Simulation summary

Calculations on gaseous TiI2 (name: titanium diiodide) with ωB97X-D3(BJ) yield an E_ZPE of 0.035 eV.

Calculations on gaseous Cu(acac)(NCMe) (name: (acetonitrile)(acetylacetonato)copper) with ωB97X-D3(BJ) yield an E_ZPE of 4.359 eV.

With ωB97X-D3(BJ), we obtain for gaseous ScHEt2 (name: diethylhydridoscandium) an E_ZPE of 3.563 eV.

With ωB97X-D3(BJ), we obtain for gaseous CdBr⁻ (singlet, anion of: cadmium monobromide) an E_ZPE of 0.008 eV and a vibrational constant ωe of 128 cm⁻¹.

Calculations on gaseous IrF(CO)2 (name: dicarbonylfluoroiridium) with ωB97X-D3(BJ) yield an E_ZPE of 0.532 eV, a lowest harmonic frequency of 28 cm⁻¹ and an ω_max (harmonic) of 2192 cm⁻¹.

Calculations on gaseous V(O)H2⁺ (triplet, rearranged, cation of: dihydridooxovanadium) with ωB97X-D3(BJ) yield an E_ZPE of 0.448 eV.

Calculations on gaseous Zr(allyl)Cl3⁻ (doublet, anion of: (allyl)trichlorozirconium) with ωB97X-D3(BJ) yield an E_ZPE of 1.956 eV.

Calculations on gaseous SiCl2(NMe2)2⁻ (doublet, anion of: dichlorobis(dimethylamino)silane) with ωB97X-D3(BJ) (remark: the ion is at best metastable) yield an E_ZPE of 4.580 eV.

With ωB97X-D3(BJ), we obtain for gaseous TiH(NHMe)3 (name: hydridotris(methylamido)titanium) an E_ZPE of 4.568 eV.

Calculations on gaseous CH⁺ (singlet, cation of: methylidyne) with ωB97X-D3(BJ) yield an E_ZPE of 0.176 eV and a vibrational constant ωe of 2841 cm⁻¹.

Calculations on gaseous 1,3-C4F6⁻ (doublet, anion of: hexafluoro-1,3-butadiene) with ωB97X-D3(BJ) yield an E_ZPE of 0.952 eV.

With ωB97X-D3(BJ), we obtain for gaseous As(CF3)⁻ (doublet, anion of: (trifluoromethyl)arsenic) an E_ZPE of 0.342 eV, a lowest harmonic frequency of 143 cm⁻¹ and an ω_max (harmonic) of 1096 cm⁻¹.

With ωB97X-D3(BJ), we obtain for gaseous MoO(acac)⁻ (singlet, anion of: (acetylacetonato)oxomolybdenum) an E_ZPE of 3.098 eV.

Calculations on gaseous BCl3⁺ (doublet, cation of: boron trichloride) with ωB97X-D3(BJ) yield an E_ZPE of 0.198 eV.

Calculations on gaseous WO3⁻ (doublet, anion of: tungsten trioxide) with ωB97X-D3(BJ) yield an E_ZPE of 0.223 eV.

Calculations on gaseous In(O)Me (name: methyloxoindium) with ωB97X-D3(BJ) yield an E_ZPE of 1.043 eV, a lowest harmonic frequency of 148 cm⁻¹ and an ω_max (harmonic) of 3178 cm⁻¹.

With ωB97X-D3(BJ), we obtain for gaseous MoCp2F2⁺ (doublet, cation of: bis(cyclopentadienyl)difluoromolybdenum) an E_ZPE of 4.842 eV.

With ωB97X-D3(BJ), we obtain for gaseous Ti(OEt)⁺ (triplet, cation of: ethoxotitanium) an E_ZPE of 1.917 eV.

Calculations on gaseous SnF2(NH2)2 (name: diamidodifluorotin) with ωB97X-D3(BJ) yield an E_ZPE of 1.500 eV.

Calculations on gaseous YI2(OH)⁻ (doublet, anion of: hydroxodiiodoyttrium) with ωB97X-D3(BJ) yield an E_ZPE of 0.349 eV, a lowest harmonic frequency of 31 cm⁻¹ and an ω_max (harmonic) of 4028 cm⁻¹.

Calculations on gaseous MoH2⁺ (sextet, rearranged, cation of: molybdenum dihydride) with ωB97X-D3(BJ) yield an E_ZPE of 0.363 eV.

Calculations on gaseous WHCl4 (name: tetrachlorohydridotungsten) with ωB97X-D3(BJ) yield an E_ZPE of 0.366 eV, a lowest harmonic frequency of 72 cm⁻¹ and an ω_max (harmonic) of 2140 cm⁻¹.

With ωB97X-D3(BJ), we obtain for gaseous TiMeF2 (name: difluoro(methyl)titanium) an E_ZPE of 1.038 eV, a lowest harmonic frequency of 72 cm⁻¹ and an ω_max (harmonic) of 3140 cm⁻¹.

With ωB97X-D3(BJ), we obtain for gaseous FeCp(CO)⁺ (quintet, cation of: carbonyl(cyclopentadienyl)iron) (remark: a ground state's spin is unsure) an E_ZPE of 2.486 eV.